## substitutional In on one Si site 3.0 Å below the Si-terminated NiSi₂(111) surface
rev-vdW-DF2 results
height of In above the clean surface's top atoms: -2.94 Å
displacement of In from the lattice site: 0.10 Å
distance from In to the nearest Ni: 2.49 Å
distance from In to the nearest Si: 2.76 Å
Bader charge of In: 0.52 e
largest displacement of a host atom: 0.29 Å

## In_Mo defect 5.0 Å beneath the Si-terminated surface of tetragonal MoSi₂(112)
rev-vdW-DF2 results
height of In above the clean surface's top atoms: -4.91 Å
displacement of In from the lattice site: 0.13 Å
distance from In to the nearest Si: 2.73 Å
distance from In to the nearest Mo: 3.13 Å
Bader charge of In: 0.34 e
largest displacement of a host atom: 0.45 Å

## substitutional In on one Al site 5.8 Å below the Al-terminated RuAl(100) surface
rev-vdW-DF2 results
height of In above the clean surface's top atoms: -5.76 Å
displacement of In from the lattice site: 0.03 Å
distance from In to the nearest Ru: 2.66 Å
distance from In to the nearest Al: 3.01 Å
Bader charge of In: 0.46 e
largest displacement of a host atom: 0.10 Å

## In-doped Cu(110) (one substitutional dopant, site 2.5 Å below the surface)
rev-vdW-DF2 results
height of In above the clean surface's top atoms: -2.41 Å
displacement of In from the lattice site: 0.06 Å
distance from In to the nearest Cu: 2.61 Å
Bader charge of In: 0.40 e
largest displacement of a host atom: 0.20 Å

## In in place of one Co atom 3.0 Å below the Co/Si-terminated CoSi(100) surface
rev-vdW-DF2 results
remark: metastable, as a structure with a displaced host atom lies over 1 eV lower
height of In above the clean surface's top atoms: -2.81 Å
displacement of In from the lattice site: 0.26 Å
distance from In to the nearest Co: 2.56 Å
distance from In to the nearest Si: 2.57 Å
Bader charge of In: 0.40 e
largest displacement of a host atom: 0.57 Å

## In in place of one Rh atom 0.2 Å below the Al/Rh-terminated RhAl(110) surface, In relaxes off the site
rev-vdW-DF2 results
height of In above the clean surface's top atoms: 0.82 Å
displacement of In from the lattice site: 1.01 Å
distance from In to the nearest Al: 2.85 Å
distance from In to the nearest Rh: 2.99 Å
Bader charge of In: -0.01 e
largest displacement of a host atom: 0.17 Å

## In in place of one Al atom in the top plane of the Al-terminated θ-CuAl2(001) surface
rev-vdW-DF2 results
height of In above the clean surface's top atoms: 0.52 Å
displacement of In from the lattice site: 0.53 Å
distance from In to the nearest Cu: 2.74 Å
distance from In to the nearest Al: 2.86 Å
Bader charge of In: 0.05 e
largest displacement of a host atom: 0.15 Å

## In in place of one Ir atom 3.5 Å below the Si-terminated IrSi(011) surface, axes b < a < c
rev-vdW-DF2 results
remark: a whole plane shifted sideways, so it may depend on the slab's size
height of In above the clean surface's top atoms: -3.29 Å
displacement of In from the lattice site: 0.25 Å
distance from In to the nearest Si: 2.60 Å
distance from In to the nearest Ir: 2.72 Å
Bader charge of In: 0.61 e
largest displacement of a host atom: 0.50 Å

## In in place of one Ir atom 3.8 Å below the Ir(100) surface
rev-vdW-DF2 results
remark: the real surface reconstructs, unlike this one
height of In above the clean surface's top atoms: -3.75 Å
displacement of In from the lattice site: 0.02 Å
distance from In to the nearest Ir: 2.78 Å
Bader charge of In: 0.86 e
largest displacement of a host atom: 0.08 Å

## In substituting for one Ru atom in the outermost plane of stepped Ru(10-15)
rev-vdW-DF2 results
height of In above the clean surface's top atoms: 0.43 Å
displacement of In from the lattice site: 0.44 Å
distance from In to the nearest Ru: 2.81 Å
Bader charge of In: 0.32 e
largest displacement of a host atom: 0.09 Å

## In in place of one Ti atom 4.2 Å below the Al-terminated γ-TiAl(110) surface, indices of the four-atom cell
rev-vdW-DF2 results
height of In above the clean surface's top atoms: -4.11 Å
displacement of In from the lattice site: 0.05 Å
distance from In to the nearest Ti: 2.78 Å
distance from In to the nearest Al: 2.91 Å
Bader charge of In: -0.83 e
largest displacement of a host atom: 0.10 Å

## Al-terminated Al₃Ta(110) slab with one In atom substituted for Al in its uppermost atomic plane
rev-vdW-DF2 results
height of In above the clean surface's top atoms: 0.31 Å
displacement of In from the lattice site: 0.31 Å
distance from In to the nearest Al: 2.78 Å
distance from In to the nearest Ta: 3.00 Å
Bader charge of In: -0.50 e
largest displacement of a host atom: 0.05 Å

## substitutional In on one Al site 5.4 Å below the Al-terminated Al₃Ti(110) surface
rev-vdW-DF2 results
height of In above the clean surface's top atoms: -5.31 Å
displacement of In from the lattice site: 0.04 Å
distance from In to the nearest Al: 2.77 Å
distance from In to the nearest Ti: 2.90 Å
Bader charge of In: -1.04 e
largest displacement of a host atom: 0.11 Å

## substitutional In at the Al site 4.1 Å below the Al/Co-terminated CoAl(110) surface
rev-vdW-DF2 results
height of In above the clean surface's top atoms: -4.08 Å
displacement of In from the lattice site: 0.04 Å
distance from In to the nearest Co: 2.52 Å
distance from In to the nearest Al: 2.87 Å
Bader charge of In: 0.16 e
largest displacement of a host atom: 0.13 Å

## In substituting for one Mo atom in the outermost plane of stepped Mo(321)
rev-vdW-DF2 results
height of In above the clean surface's top atoms: 0.50 Å
displacement of In from the lattice site: 0.51 Å
distance from In to the nearest Mo: 2.84 Å
Bader charge of In: -0.08 e
largest displacement of a host atom: 0.13 Å

## substitutional In at a lattice site 4.0 Å below the ferromagnetic Co(0001) surface
rev-vdW-DF2 results
height of In above the clean surface's top atoms: -3.90 Å
displacement of In from the lattice site: 0.07 Å
distance from In to the nearest Co: 2.55 Å
Bader charge of In: 0.33 e
change in the slab's magnetic moment: -3.0 μB
largest displacement of a host atom: 0.17 Å